SiO adsorbed on the Al-terminated Al3Ta(110) surface by rev-vdW-DF2 (remark: this method missed its lab check) → adsorbate binding energy (negative = attractive) -2.20 eV, formation energy relative to H2O(g), SiH4(g) and H2(g) -0.89 eV
gas-phase dissociative electron attachment e⁻ + NEtMe → MeN=CH2 + CH3⁻, parent molecule: ethylmethylaminyl radical by CCSD(T)//ωB97X-D3(BJ) (remark: not checked against measurements) → thermochemical onset at 0 K 0.89 eV
clean (110) surface of tungsten, reaction [C4H7O]* + HfCp(NMe2)3 → NMe2* + [C4H7O]Hf(C5H5)(NMe2)2* (HfCp(NMe2)3 = (cyclopentadienyl)tris(dimethylamido)hafnium) at a full inhibitor layer of butanal (bound by butanal → C4H7O* + ½ H2; 4.0 per nm²), 1.48 nm² cell, gas at 10 Pa by transition-state theory on optB88-vdW//r²SCAN+rVV10 (remark: not checked against measurements; from a constrained structure, not a true saddle; with estimated vibrations) → log10 of the first-order rate constant for reaction of the adsorbed species, in s⁻¹, at 250 °C -35.2
amorphous 2:3:1 indium-gallium-zinc oxide, O atom (neighbours Ga at 1.83 Å (which has 4 O), Zn at 1.96 Å (3 O), In at 2.08 Å (6 O); 3.22 Å from the defect) at an O vacancy (charge +1; the missing O was bonded to 1 In, 1 Ga and 2 Zn; nearest metals Zn at 1.9 Å, Zn at 1.9 Å, Ga at 2.0 Å, In at 2.4 Å and In at 3.3 Å) by r2SCAN meta-GGA (remark: a learned potential made the glass; the structure isn't a minimum in HSE06; this form is never the stable one in HSE06) → local s spin magnetization inside the PAW sphere 0.006 electrons, np↑ − np↓ within the atomic PAW sphere 0.045 electrons
(101)-oriented α-cristobalite SiO2 with surface concentrations of 2.4 × 10¹⁴ OSi(CH3)3/cm² and 2.4 × 10¹⁴ OH/cm², C atom (in C5H8O2; bonded to 2 C and O) of reacted acetylacetone (enol) (turned into C6H11O2 (with CH3 from the slab, on Si)), coverage 0.61 per nm² by HSE06 ΔSCF on r²SCAN+rVV10 geometries (remark: not checked against measurements; one of several forms of this termination; other products may be lower) → C 1s XPS chemical shift with respect to the C atom of gaseous acetylacetone that is bonded to O and 2 C and lies 1.25, 1.43 and 1.50 Å from its non-hydrogen neighbours -2.30 eV
Zr solute at the fcc Cu Σ5 (001) twist grain boundary, one solute atom per 0.64 nm² by DFT (PBEsol) (remark: the same calculation in r2SCAN missed its lab check) → segregation energy at the most stable site, relative to a substitutional site in bulk Cu (negative = favorable segregation) -0.80 eV
Y-doped rutile TiO2 with 2 Y replacing Ti and 1 O vacancy per 8 formula units, lowest arrangement found, stress-free, space group Imm2, the ideal rutile cell's axes a ≤ b, single domain at 0 K and fixed strain by DFT-LDA (remark: the same calculation in r2SCAN+rVV10 missed its lab check; undoped rutile TiO2 comes out much too soft) → mean static relative permittivity 32.5, static κ along the a axis 28.9, static εr along b 28.9, static dielectric tensor component εcc 39.6
ZB gallium monoarsenide, erbium on the gallium site (Er_Ga), neutral by r²SCAN + T-matrix and Boltzmann transport (remark: this method missed its lab check) → defect density required to reduce the lattice thermal conductivity by 10% at 300 K 3.2e+18 cm^-3, defect density required to reduce the lattice thermal conductivity by 50% at 300 K 8.4e+19 cm^-3
WCl5/SiH4/H2 thermal ALD of WSi2 (dosed in that order) on Si-terminated t-WSi2(112) (t = tetragonal), doses: 10 Pa for 2 s then 100 Pa for 10 s then 100 Pa for 10 s, with 5 s purges by a mean-field microkinetic model on r²SCAN+rVV10//rev-vdW-DF2 (worse than guessing on published processes) (remark: this model missed its lab check; some by-products' volatility is assumed; saturation is unsure, as dense layers rebuild the surface; no growth of WSi2, with solid WCl2 favoured; that may be false, as this functional puts deposition too far uphill; not yet steady) → net Si loading per cycle at T = 100 °C -0.019 atoms/nm², net W loading per cycle at T = 100 °C 0.00 atoms/nm²
a free-standing (110) film of 6 cation layers cut from tetragonal (P42/nmc) HfO2, indexed on a 3.6 × 3.6 × 5.2 Å cell, with 1 × (O added as a peroxide) on each face per 26 Å² cell by PBEsol on r²SCAN+rVV10 geometries (remark: not checked against measurements) → polymorph energy of the bulk from which the slab was cut, measured from the monoclinic (P21/c) bulk 134.8 meV per cation
cleavage of a bond to H in SiHN(C(CH3)(NCH3))(CH3)* forming SiN(C(CH3)(NCH3))(CH3)* and H* on ruthenium (10-15) by optB88-vdW//rev-vdW-DF2 (remark: not checked against measurements) → reaction energy with each species adsorbed separately -0.63 eV
L12 Mg3In (space group Pm-3m) by HSE06 hybrid DFT (remark: not checked against measurements) → ballistic conductance per unit area across the (001) plane 0.792 ×10¹⁵ S/m², ballistic conductance per unit area across the (110) plane 0.810 ×10¹⁵ S/m², ballistic conductance per unit area across the (111) plane 0.801 ×10¹⁵ S/m², mean ballistic G/A, averaged over all planes 0.804 ×10¹⁵ S/m²
isolated neutral K–Pb diatomic system, lowest electronic state found, relative to the separate atoms by scalar-relativistic CCSD(T) (remark: not checked against measurements; lacks spin-orbit coupling, which matters here) → E_int at R = 1 Å 190.8 eV, E_int at R = 1.1 Å 129.5 eV, E_int at R = 1.2 Å 89.30 eV, E_int at R = 1.3 Å 62.20 eV, E_int at R = 1.4 Å 43.58 eV, E_int at R = 1.5 Å 30.68 eV
dissociation of adsorbed Ti(NH3)F3 into adsorbed Ti(NH2)F3 and H on the N/Ti-terminated TiN(100) surface by harmonic transition-state theory on r²SCAN+rVV10//rev-vdW-DF2 (remark: the same calculation in rev-vdW-DF2 missed its lab check on barriers) → log10 of the rate constant of the forward reaction in s⁻¹ at 200 °C 7.7, log10 of the rate constant of the forward reaction in s⁻¹ at 300 °C 8.3, log10 of the rate constant of the forward reaction in s⁻¹ at 400 °C 8.8, log10(k_rev/s⁻¹) at 300 °C, per site at unit coverages -0.2
SiO2 on Si3N4, N atom (bonded to 1 H at 1.01 Å and 2 Si at 1.71 to 1.74 Å; 2.9 Å into the amorphous Si3N4 from the interface) in a stack by HSE06 ΔSCF (remark: atoms' shifts narrowly missed their lab check; one small model of the interface) → N 1s core-level shift with respect to the mean binding energy in the a-Si3N4 interior 0.38 eV
the reactant complex of the gas-phase reaction Al(CH3CH(CH3)O)(CH3)2 + Si(OH)2(OSiH3)2 → Al(OSi(OH)(OSiH3)2)(CH3)2 + CH3CH(CH3)OH, singlet; second reactant: a molecular model of a geminal silanol; surface modeled: silica by ωB97X-D3(BJ) → S − S(separated reactants) at 298 K and 1 bar -229.1 J/(mol K), Al–O bond length (additional bond between the reactants) 1.99 Å, Mayer bond index of the additional Al–O bond joining the two reactants 0.47, sum of Hirshfeld atomic charges Σq over the fragment from reactant 1 -0.12 e
gaseous Mo(NtBu)(NMe2), name: (tert-butylimido)(dimethylamido)molybdenum by ωB97M-V//ωB97X-D3(BJ) (remark: a ground state's spin is unsure) → energy change on structural relaxation of the cation after vertical ionization -0.70 eV
Ni2Si (dinickel silicide) (space group Pnma), slip along [010] on the (101) plane, between atomic planes 0.77 Å apart, axes b < a < c by r2SCAN meta-GGA (remark: not checked against measurements) → γus (normal and lateral relaxation) 717 mJ/m², u_max/u_slip on the γ-line, relaxed both normal to the plane and sideways 0.43
AsF5 in the solid state, molecular crystal, space group P63/mmc, 2 formula units per primitive cell by PBE0-D4//rev-vdW-DF2 (remark: the same calculation in rev-vdW-DF2 missed its lab check on differences between like compounds; melting and decomposition are ignored) → log10(p_vap/Pa) at -175 °C -6.1, log10(p_vap/Pa) at -125 °C 0.3, log10(p_vap/Pa) at -75 °C 3.5, log10(p_vap/Pa) at 25 °C 6.5, T_subl at p_sat = 1 Torr 173 K
amorphous 4:2:3 indium-gallium-zinc oxide, O atom (neighbours Ga at 1.93 Å (which has 4 O), Zn at 1.94 Å (3 O), Zn at 2.00 Å (4 O), Zn at 2.16 Å (4 O); 2.61 Å from the defect) at an O vacancy (charge +2; the missing O was bonded to 2 In and 2 Zn; nearest metals Zn at 2.3 Å, In at 2.5 Å, Zn at 2.6 Å, In at 3.1 Å and In at 3.3 Å), 1 eV broadening, energy scale calibrated to ZnO's measured peak by r²SCAN with half a core hole (remark: not checked against measurements; a learned potential made the glass) → σ_peak (O K-edge absorption, 1st of 4 peaks) 1.15 Mb, maximum cross-section σ_max of O K-edge absorption peak 2 of 4 1.04 Mb, O K-edge XAS peak height (absolute cross section, 3rd of 4 peaks) 0.73 Mb, absolute height of the 4th of 4 oxygen K-edge XAS peaks 0.36 Mb
amorphous 1:3:6 indium-gallium-zinc oxide, Zn atom (bonded to 5 O; 3.69 Å from the defect) at an O vacancy holding two H (charge 0; as two H on metals; the missing O was bonded to 1 Ga and 3 Zn; nearest metals Ga at 1.9 Å, Zn at 2.0 Å, Zn at 2.0 Å, Zn at 2.3 Å and Ga at 3.4 Å) by LAK on r²SCAN geometries (remark: such values missed their lab check; a learned potential made the glass) → nuclear quadrupole coupling constant C_Q of ⁶⁷Zn 15.2 MHz
V_O near the a-Al2O3/bixbyite-In2O3(001) interface, 0.0 Å into the amorphous Al2O3 from interface 2, total charge 0, reaction: the O vacancy + H2 → 2 H on its cations by HSE06 hybrid DFT (remark: one path at one site in one model; not checked against measurements) → energy of the reaction-path starting point relative to the neutral site and H2 at infinite separation 1.07 eV, ΔETS vs. neutral site + H2(g) 1.44 eV, energy of the final state with respect to the neutral site plus free H2 0.71 eV
thermal ALD of IrSi on Si-terminated IrSi(011) (axes b < a < c) from IrCp(CO)2, then SiH4, then H2, doses: 10 Pa for 2 s then 100 Pa for 10 s then 100 Pa for 10 s, with 5 s purges by a mean-field microkinetic model on optB88-vdW//rev-vdW-DF2 (worse than guessing on published processes) (remark: this model missed its lab check; growth from the precursor alone may be false; the precursor already loosens a ligand as it lands; the model has no sink for the precursor's carbon, so any that stays limits growth; no growth of IrSi, with solid SiC favoured; that may be false, as this functional puts deposition too far uphill; not yet steady) → net Ir loading per cycle at T = 200 °C 0.00 atoms/nm², net Si loading per cycle at T = 200 °C 0.00 atoms/nm²
wurtzite ZnO, stress-free, single domain by r²SCAN+rVV10 → clamped-ion piezoelectric coefficient e33 -0.69 C/m², internal-strain part of the piezoelectric stress constant e33 2.01 C/m², frozen-ion elastic constant C33 313 GPa